Calculated properties

Calculations on substitutional sulfur on the oxygen site in bixbyite In2O3 in Ia-3 (charge +1, spin 1/2, about C1 symmetry, nucleus: In with 5 O at 2.08 to 2.34 Å and 1 S at 2.36 Å, 2.36 Å from the atom with the most spin) with DD-PBE0 on HSE06 geometries (remark: this charge is never the stable one) yield an e²Qq/h of ¹¹⁵In of -207 MHz and a Voronoi spin population of the atom of -0.001 electrons.
With DD-PBE0 on HSE06 geometries, we obtain for a vacancy of In next to a vacancy of O in InGaZnO4 in P2/m (Ga and Zn ordered in rows, charge 0, spin 1/2, on the In site with 6 O at a mean 2.19 Å and the O site with 3 In and 1 Zn at a mean 2.12 Å, about Cs symmetry, nucleus: In with 6 O at 2.09 to 2.26 Å, 2.22 Å from the atom with the most spin, mean of 2 alike) an e²Qq/h of ¹¹⁵In of 155 MHz and a Voronoi spin population of the atom of -0.005 electrons.